DFT results

Al₃BN₂As₂ (P3m1, No. 156) by r2SCAN → crystallographic density D_x 3.988 g/cm³, mean distance to the closest neighbouring atom 1.921 angstrom, lattice parameter a 3.372 angstrom, lattice parameter c 11.40 angstrom, mean distance between the As site and its first-shell neighbors 2.237 angstrom